Calculated properties

trigonal ordered Mg0.125Hg0.875S0.125Se0.875 (space group P3m1, no. 156) by r2SCAN (remark: doubtful: two programs disagree under PBEsol) => volume 28.7 Å³/atom
rhombohedral Pb2LaTaO6 (space group R-3, no. 148) by PBEsol => lowest optical phonon at the zone centre (negative if imaginary) 54.25 cm⁻¹, mean electronic relative permittivity 6.149, long-wavelength refractive index (mean over directions) 2.480, birefringence (extraordinary less ordinary index) 0.057
tetragonal TiMoCN (space group P4mm, no. 99) by LDA => density of states within about 0.2 eV of the Fermi level 0.550 states/eV per atom
Sc3InAl2N6 (space group P3m1) by r2SCAN => calculated smallest direct gap 1.764 eV